Simulation summary

Formula & Case & Theory & Remark & Result \\
\hline
amorphous SiO$_{2}$ with 4.1 OH per 100 Å² of surface & reaction O-[C3H9Si]* + MoOCl4 → O-MoCl4(O[C3H9Si])* at a full inhibitor layer of (dimethylamino)trimethylsilane (bound by SiMe3(NMe2) + H* → SiC3H9* + C2H7N; 2.8 per nm²), 1.45 nm² periodic slab, gas held at 10 Pa & transition-state theory on rev-vdW-DF2//r2SCAN+rVV10 & not checked against measurements; one patch of a glass that a learned potential made; the slab has a lower form; with estimated vibrations & E$_{a}$(from adsorbed state, 400 °C) in the Arrhenius rate law 1.90 eV; log10[k(400 °C)/s⁻¹] for the adsorbed precursor state reacting -2.5; log10(k$_{rev}$/s⁻¹) at 400 °C 1.9; log10 of the forward turnover frequency in s⁻¹ at 400 °C, neglecting the reverse reaction -12.7 \\
a-Si$_{3}$N$_{4}$ with an areal density of 4.3 per nm² for NH$_{2}$ and 4.3 per nm² for NH & reaction Ru(PhEt)(Et-chd) → Ru(PhEt)* + Et-chd (Ru(PhEt)(Et-chd) = (1-ethyl-1,4-cyclohexadiene)(ethylbenzene)ruthenium), 1.16 nm² periodic slab, gas held at 10 Pa & transition-state theory on rev-vdW-DF2//r2SCAN+rVV10 & this method missed its lab check on sticking probabilities; a lower path may exist; an approximate top, which may be no true saddle; crowded by its periodic images; its edge-sharing tetrahedra may be unusually reactive; one patch of a glass that a learned potential made; the slab has a lower form & E$_{a}$(from adsorbed state, 250 °C) in the Arrhenius rate law 2.37 eV; log10[k(250 °C)/s⁻¹] for the adsorbed precursor state reacting -7.8 \\